DFT results

## 4H-SiC (space group P63mc), P on Si's site next to interstitial F, 4H polytype, charge +1, spin 1/2, on the quasi-cubic site of Si, about C1 symmetry, nucleus: C with 1 P at 1.77 Å, 2 Si at 1.83 to 1.90 Å and 1 F at 2.02 Å, with the most spin
r2SCAN on HSE06 geometries results
remark: this charge is never the stable one; in a test radical the isotropic part was over 25% off the all-electron value
isotropic ¹³C hyperfine coupling a: 140 MHz
axial ¹³C hyperfine coupling b (A∥ = a + 2b): 68.6 MHz

## C (space group Fd-3m), Pd on C's site, charge -1, spin 3/2, about Td symmetry, nucleus: C with 4 C at 1.49 to 1.56 Å, 2.58 Å from the atom with the most spin, mean of 12 alike
PBEsol on HSE06 geometries results
isotropic ¹³C hyperfine coupling a: -1.63 MHz
axial ¹³C hyperfine coupling b (A∥ = a + 2b): 0.56 MHz
net spin on the atom (in its Voronoi cell): 0.017 electrons